the reaction CH3C* → CH3* + C* on Ir(100) / harmonic transition-state theory on rev-vdW-DF2 (remark: this method missed its lab check on barriers) / log10 of the forward rate constant in s⁻¹ (200 °C) -2.2 / log10 of the forward rate constant in s⁻¹ (300 °C) 0.4 / log10 of the forward rate constant in s⁻¹ (400 °C) 2.3 / log10 of the backward rate constant in s⁻¹ (300 °C, per site at unit coverages) 3.6
reaction Ru(chd)(CO)3* → Ru(cyclo[CH2CHCHCHCHCH])(CO)3* + H* on Ru(10-15) precovered with 5.9 O per nm², 1.69 nm² cell, chd: 1,3-cyclohexadiene / harmonic transition-state theory on RPBE//rev-vdW-DF2 (remark: a ligand is bound by another atom than usual; the layer rearranges into a higher form than its reference, and a lower one may exist; an adsorbed state may be short-lived; the search may have missed a lower arrangement of the layer; may be too fast, as any rise to the separated fragments isn't counted; the reactant is unbound in this method, so this means little) / log10 of the forward rate constant in s⁻¹ (200 °C) 0.0 / log10 of the forward rate constant in s⁻¹ (300 °C) 2.4 / log10 of the forward rate constant in s⁻¹ (400 °C) 4.0
*N₂H₄ → *NH₂NH + *H on Mo(110) predosed with iodine to 6.2 atoms nm⁻², 1.12 nm² cell / harmonic transition-state theory on rev-vdW-DF2 (remark: this method missed its lab check on clean surfaces' barriers) / log10 of the forward rate constant in s⁻¹ (200 °C) 6.8 / log10 of the forward rate constant in s⁻¹ (300 °C) 7.9 / log10 of the forward rate constant in s⁻¹ (400 °C) 8.7 / log10 of the backward rate constant in s⁻¹ (300 °C, per site at unit coverages) -1.2
surface reaction cyclo[CCHCHCHCH]* → CHCHCHCCH* on a NiAl(100) surface terminated by Al / harmonic transition-state theory on r2SCAN+rVV10//rev-vdW-DF2 (remark: the same calculation in rev-vdW-DF2 missed its lab check on barriers) / log10 of the forward rate constant in s⁻¹ (200 °C) -3.3 / log10 of the forward rate constant in s⁻¹ (300 °C) -0.4 / log10 of the forward rate constant in s⁻¹ (400 °C) 1.6 / log10 of the backward rate constant in s⁻¹ (300 °C) -1.7
the reaction CH3CH2CHC* → CH3CHCHC* + H* on Rh(100) / harmonic transition-state theory on rev-vdW-DF2 (remark: this method missed its lab check on barriers) / log10 of the forward rate constant in s⁻¹ (200 °C) 9.0 / log10 of the forward rate constant in s⁻¹ (300 °C) 9.6 / log10 of the forward rate constant in s⁻¹ (400 °C) 10.1 / log10 of the backward rate constant in s⁻¹ (300 °C, per site at unit coverages) 7.1
Si₂Cl₆(ads) → 2 SiCl₃(ads) on NbSi₂(101̄2) (Si-terminated) with a preadsorbed Cl coverage of 7.8 nm⁻², 1.53 nm² cell / harmonic transition-state theory on RPBE//rev-vdW-DF2 (remark: the surface itself rearranges; the layer rearranges into a lower form than its reference; counts from the reactant's rearranged layer; the top may be too high, as its layer is in a higher form than the reactant's; only an estimate, as no saddle converged; may be too fast, as any rise to the separated fragments isn't counted; the reactant is unbound in this method, so this means little) / log10 of the forward rate constant in s⁻¹ (200 °C) -46.7 / log10 of the forward rate constant in s⁻¹ (300 °C) -36.1 / log10 of the forward rate constant in s⁻¹ (400 °C) -28.6
reaction SiH₃N(CH₃)₂* → N(CH₃)₂* + SiH₃* on Si-terminated C54-TiSi₂(111) precovered with 8.8 Br per nm², 1.36 nm² cell / harmonic transition-state theory on rev-vdW-DF2 (remark: this method missed its lab check on clean surfaces' barriers; the surface itself rearranges; an adsorbed state may be short-lived; it may split as it lands; the layer has a lower arrangement that the search missed; the layer rearranges into a higher form than its reference, and a lower one may exist; the search may have missed a lower arrangement of the layer; may include a further rebuilding of the surface; the layer is metastable; only an estimate, as no saddle converged; may be too fast, as any rise to the separated fragments isn't counted) / log10 of the forward rate constant in s⁻¹ (200 °C) -11.5 / log10 of the forward rate constant in s⁻¹ (300 °C) -7.8 / log10 of the forward rate constant in s⁻¹ (400 °C) -5.2
AlCl₂F* → AlCl₂* + F* on the Al-terminated D0₂₃ ZrAl₃(110) surface / harmonic transition-state theory on optB88-vdW//rev-vdW-DF2 (remark: the same calculation in rev-vdW-DF2 missed its lab check on barriers) / log10 of the forward rate constant in s⁻¹ (200 °C) 7.8 / log10 of the forward rate constant in s⁻¹ (300 °C) 8.8 / log10 of the forward rate constant in s⁻¹ (400 °C) 9.5 / log10 of the backward rate constant in s⁻¹ (300 °C, per site at unit coverages) 10.7 / log10 of the reaction probability per collision from the gas (300 °C) 0.0